When MgCdSi (space group F-43m) (temperature: 300) is calculated with Boltzmann equation in PET-MAD, on a structure that the potential relaxed and DFT didn't, the fractional contribution of the wave-like channel to κph at T = 300 K from the BTE using a machine-learning potential (MLP) is 1.90 %, the fraction of the scattering of heat-carrying phonons arising from four-phonon (4ph) processes at 300 K in a Boltzmann transport calculation with a machine learning interatomic potential (MLIP) is 11.4 %, the thermal-conductivity-weighted median phonon mean free path at 300 K from the BTE with a machine-learning interatomic potential is 89.6 nm, the 300 K lattice thermal conductivity (LTC) along a from the Peierls–Boltzmann equation using a machine-learned potential is 4.75 W/m-K, the b-axis lattice thermal conductivity at 300 K (machine-learned interatomic potential, phonon BTE) is 4.75 W/m-K and the lattice thermal conductivity along the c axis at 300 K (BTE, MLIP) is 4.75 W/m-K. We ran Boltzmann equation in PET-MAD, on a structure that the potential relaxed and DFT didn't on RaMg2P2 (space group P-3m1) (temperature: 300, grain: 50) and found that its fractional contribution of the wave-like channel to κph at T = 300 K from the BTE using a machine-learning potential (MLP) is 1.84 %, its fraction of the scattering of heat-carrying phonons arising from four-phonon (4ph) processes at 300 K in a Boltzmann transport calculation with a machine learning interatomic potential (MLIP) is 12.4 %, its thermal-conductivity-weighted median phonon mean free path at 300 K from the BTE with a machine-learning interatomic potential is 11.8 nm, its 300 K lattice thermal conductivity (LTC) along a from the Peierls–Boltzmann equation using a machine-learned potential is 4.98 W/m-K, its b-axis lattice thermal conductivity at 300 K (machine-learned interatomic potential, phonon BTE) is 4.98 W/m-K and its lattice thermal conductivity along the c axis at 300 K (BTE, MLIP) is 2.55 W/m-K. We ran Boltzmann equation in PET-MAD, on a structure that the potential relaxed and DFT didn't on CdGeN2 (space group Pna2_1, No. 33) (temperature: 300) and found that its fractional contribution of the wave-like channel to κph at T = 300 K from the BTE using a machine-learning potential (MLP) is 0.57 %, its fraction of the scattering of heat-carrying phonons arising from four-phonon (4ph) processes at 300 K in a Boltzmann transport calculation with a machine learning interatomic potential (MLIP) is 6.3 %, its thermal-conductivity-weighted median phonon mean free path at 300 K from the BTE with a machine-learning interatomic potential is 432.2 nm, its 300 K lattice thermal conductivity (LTC) along a from the Peierls–Boltzmann equation using a machine-learned potential is 23.84 W/m-K, its b-axis lattice thermal conductivity at 300 K (machine-learned interatomic potential, phonon BTE) is 26.66 W/m-K and its lattice thermal conductivity along the c axis at 300 K (BTE, MLIP) is 24.90 W/m-K. We ran Boltzmann equation in PET-MAD, on a structure that the potential relaxed and DFT didn't on CdZnSb2 (space group Pca2_1, No. 29) (temperature: 300) and found that its fractional contribution of the wave-like channel to κph at T = 300 K from the BTE using a machine-learning potential (MLP) is 24.61 %, its fraction of the scattering of heat-carrying phonons arising from four-phonon (4ph) processes at 300 K in a Boltzmann transport calculation with a machine learning interatomic potential (MLIP) is 21.6 %, its thermal-conductivity-weighted median phonon mean free path at 300 K from the BTE with a machine-learning interatomic potential is 19.3 nm, its 300 K lattice thermal conductivity (LTC) along a from the Peierls–Boltzmann equation using a machine-learned potential is 0.67 W/m-K, its b-axis lattice thermal conductivity at 300 K (machine-learned interatomic potential, phonon BTE) is 0.50 W/m-K and its lattice thermal conductivity along the c axis at 300 K (BTE, MLIP) is 0.66 W/m-K.